Compound & Space group & System & Theory & Workfunction [eV] \\
\hline
2H-niobium disulfide & P6$_3$/mmc & nanosheet, 3L & PBE+D3(BJ) & 6.08 \\
tetragonal TaNbC$_2$ (110) surface & P4/mmm & t$_{film}$ = 6.6 Å & DFT-r2SCAN & 3.39 \\
orthorhombic SnSi$_2$CGe$_2$ (100) surface & Imm2 & t$_{film}$ = 7.5 Å & DFT-PBEsol & 4.82 \\
rhombohedral Nb$_2$CO (10-10) surface & R-3m & t$_{film}$ = 3.7 Å & DFT-PBE & 3.78 \\